Compound, Symmetry, System, Theory, E_f [eV/atom], experiment
orthorhombic AgHgITe, "Pmma, No. 51", -, r2SCAN+rVV10, -0.22, -
rhombohedral Ge₂LaLi₆, "R-3m, No. 166", nonmagnetic calculation, r2SCAN+rVV10, -0.38, -
tetragonal F₄FeK₂, "I4/mmm, No. 139", -, r2SCAN+rVV10, -2.79, -
SbOF, C2221, -, GGA-PBE, -1.63, -
NaLa3ZnO6, R-3c, -, r2SCANh, -3.04, -
tetragonal Gd₂GeO₈W, "I-4, No. 82", -, r²SCAN, -2.92, -
orthorhombic C₂TaW₂, "Cmcm, No. 63", -, r²SCAN, -0.06, -
monoclinic gallium(II) telluride, "C2/m, No. 12", -, r2SCAN+D4, -0.42, "formation enthalpy = -78 kJ/mol (298 K, calorimetry)"
tetragonal Al₂MnRe, "P4mm, No. 99", -, r²SCAN, -0.23, -
tetragonal Li₃O₄U, "I4/mmm, No. 139", -, GGA-PBE, -2.58, -
tetragonal CuGaSe₄Sn, "I-4, No. 82", -, r2SCAN+rVV10, -0.50, -
rhombohedral B₂CaGa₂O₇, "R32, No. 155", -, r²SCAN, -2.53, -